Simulation summary

* diamond-cubic Ge (Fd-3m), Cd on Ge's site, at the measured lattice, charge -1, spin 1/2, about Cs symmetry, nucleus: Ge with 3 Ge at 2.42 to 2.43 Å and 1 Cd at 2.58 Å, with the most spin: HSE06 (remark: probably depends on the cell's size; sensitive to the k-mesh; the isotropic part lacks core polarization) ⁷³Ge A-tensor principal component with the smallest absolute value -18.1 MHz, ⁷³Ge principal hyperfine coupling constant of intermediate magnitude -18.4 MHz, ⁷³Ge principal hyperfine coupling constant (largest in magnitude) -55.0 MHz